Formula & Symmetry & Case & Theory & Work function [eV] \\
\hline
HfRh₆Al₅(010) slab & Cmmm & 12.6 Å film & HSE06 & 4.9 \\
Mg₂Sc₂Ag₃(0001) slab & R-3m & 14.2 Å film & HSE12s & 3.7 \\
LiZrRhPb(110) slab & F-43m & 6.9 Å film & r2SCAN & 3.2 \\
MgRhZn & - & (001) film, about 14 Å thick (on the ordered crystal's own axes), with Ag for the outermost Mg & HSE06 & 4.9 \\
YNi₂Zn₄(101) slab & I4/mmm & 11.7 Å film & HSE06 & 4.5 \\
Ir₂Rh(110) slab & P4/mmm & 7.6 Å film & HSE06 & 5.6 \\
CaRuBN & P4/nmm & (100) surface, 5.4 Å film & r2SCAN & 3.9 \\
Hf₅Zr₂N₂(010) slab & C2/m & 6.6 Å film & HSE06 & 3.4 \\